At the HSE06 level, Au on Si's site next to B on Si's site in diamond cubic Si (Fd-3m) (charge +1, spin 1/2, about C3v symmetry, nucleus: Si with 4 Si at 2.35 to 2.36 Å, 5.74 Å from the atom with the most spin, mean of 3 alike) (remark: sensitive to the k-mesh; the isotropic part lacks core polarization) shows an isotropic ²⁹Si hyperfine coupling a of -5.49 MHz and an axial ²⁹Si hyperfine coupling b (A∥ = a + 2b) of -1.63 MHz.
At the ωB97M-V//ωB97X-D3(BJ) level, the unimolecular gas-phase decomposition of W(CO)(NH3) to W(CO) + NH3 (remark: not checked against measurements; a ground state's spin is unsure) shows a bond dissociation energy at 0 K of 1.65 eV.
At the PBE0-D3(BJ)//ωB97X-D3(BJ) level, the gas-phase dissociative electron attachment e⁻ + GaBr3(OMe2) → GaBr2(OMe2)⁻ (as loosely held pieces) + Br (remark: not checked against measurements) shows a thermochemical threshold energy at 0 K of 1.13 eV.
According to rev-vdW-DF2, solid Pt(C8H5F3NO)2 (C8H5F3NO has SMILES [O-]C(=Cc1ccccn1)C(F)(F)F) (crystal of discrete molecules packed in P-1, 2 f.u. in the primitive cell) has a mean Pt-O bond length of 1.998 Å, a mean Pt-N bond length of 2.061 Å, a shortest intermolecular C-H contact of 2.56 Å, a shortest intermolecular F-H contact of 2.34 Å, a shortest intermolecular C-C contact of 3.52 Å and a shortest intermolecular Pt-C contact of 3.38 Å.